Calculations on BiCdHK<sub>2</sub> (P2<sub>1</sub>/m) with r2SCAN+rVV10 yield a splitting of the top two valence bands of 0.13 eV. Calculations on AgCl<sub>2</sub>Rb (Cmcm) with r2SCAN+rVV10 yield a splitting of the top two valence bands of 0.13 eV. Calculations on O<sub>5</sub>SeTi (C2/c) with DFT-r2SCAN yield a splitting of the top two valence bands of 0.00 eV. With r2SCAN+rVV10, we obtain for C<sub>14</sub>H<sub>13</sub>F<sub>2</sub>N<sub>3</sub>O<sub>2</sub>S (P-1) a splitting of the top two valence bands of 0.00 eV. With r2SCAN+rVV10, we obtain for Tl4HfS4 (P-1) a splitting of the top two valence bands of 0.00 eV. Calculations on C<sub>5</sub>H<sub>7</sub>BrO<sub>2</sub>Pd (P-1) with r2SCAN+rVV10 yield a splitting of the top two valence bands of 0.07 eV. With r2SCAN+rVV10, we obtain for Na3I2Cl (Immm) a splitting of the top two valence bands of 0.33 eV. Calculations on GePt<sub>2</sub>SnTi<sub>2</sub> (Pm) with DFT-r2SCAN yield a splitting of the top two valence bands of 0.00 eV. With DFT-r2SCAN, we obtain for LaS<sub>3</sub>Tm (P2<sub>1</sub>/m) a splitting of the top two valence bands of 0.05 eV. With DFT-r2SCAN, we obtain for Na3AuS2 (R-3c) a splitting of the top two valence bands of 0.07 eV. With DFT-r2SCAN, we obtain for Ba<sub>2</sub>O<sub>4</sub>Si (P2<sub>1</sub>/m) a splitting of the top two valence bands of 0.00 eV. With DFT-r2SCAN, we obtain for half-Heusler HfNiSn (F-43m) a splitting of the top two valence bands of 0.00 eV. With DFT-r2SCAN, we obtain for Li<sub>7</sub>O<sub>6</sub>Ta (R3) a splitting of the top two valence bands of 0.07 eV. Calculations on Al<sub>3</sub>LaO<sub>6</sub> (C2/c) with DFT-r2SCAN yield a splitting of the top two valence bands of 0.06 eV. With DFT-r2SCAN, we obtain for C<sub>2</sub>CaN<sub>2</sub>S<sub>2</sub> (C2/c) a splitting of the top two valence bands of 0.14 eV. Calculations on Ho<sub>3</sub>PrRb<sub>4</sub>Se<sub>8</sub> (R-3m) with r2SCAN+rVV10 yield a splitting of the top two valence bands of 0.00 eV. Calculations on AlAs<sub>2</sub>Li<sub>3</sub> (Ibam) with DFT-r2SCAN yield a splitting of the top two valence bands of 0.11 eV. With r2SCAN+rVV10, we obtain for AgCl<sub>6</sub>PbRb (P312) a splitting of the top two valence bands of 0.00 eV. With r2SCAN+rVV10, we obtain for CdP<sub>2</sub>Rb<sub>2</sub>Sr (Pmc2<sub>1</sub>) a splitting of the top two valence bands of 0.00 eV. With DFT-r2SCAN, we obtain for O<sub>4</sub>PRbZn (P2<sub>1</sub>) a splitting of the top two valence bands of 0.06 eV. With r2SCAN+rVV10, we obtain for C<sub>15</sub>H<sub>19</sub>NO<sub>4</sub>S (P2<sub>1</sub>) a splitting of the top two valence bands of 0.18 eV. With DFT-r2SCAN, we obtain for Ag<sub>3</sub>P<sub>11</sub> (Cm) a splitting of the top two valence bands of 0.50 eV. Calculations on Na<sub>3</sub>S<sub>8</sub>Sc<sub>3</sub>Zr (R-3m) with DFT-r2SCAN yield a splitting of the top two valence bands of 0.00 eV. With DFT-r2SCAN, we obtain for NaTi2SbO6 (P4mm) a splitting of the top two valence bands of 2.08 eV. With r2SCAN+rVV10, we obtain for GeHgSe<sub>4</sub>Tl<sub>2</sub> (I-42m) a splitting of the top two valence bands of 0.69 eV. Calculations on Ba<sub>2</sub>P<sub>3</sub>Pa (C2/m) with r2SCAN+rVV10 yield a splitting of the top two valence bands of 0.16 eV. With r2SCAN+rVV10, we obtain for C<sub>14</sub>H<sub>18</sub>Cl<sub>3</sub>NO<sub>2</sub>S (P2<sub>1</sub>) a splitting of the top two valence bands of 0.08 eV. With DFT-r2SCAN, we obtain for F<sub>12</sub>In<sub>2</sub>OZr<sub>3</sub> (R-3m) a splitting of the top two valence bands of 0.48 eV. With DFT-r2SCAN, we obtain for O<sub>4</sub>Rb<sub>4</sub>Si (C2/c) a splitting of the top two valence bands of 0.01 eV. With DFT-r2SCAN, we obtain for Al2O3 (P21/m) a splitting of the top two valence bands of 0.19 eV. With r2SCAN+rVV10, we obtain for Ba<sub>2</sub>BrP<sub>7</sub> (P2<sub>1</sub>/m) a splitting of the top two valence bands of 0.04 eV. Calculations on AlBa<sub>2</sub>O<sub>5</sub>Y (P2<sub>1</sub>/c) with DFT-r2SCAN yield a splitting of the top two valence bands of 0.00 eV.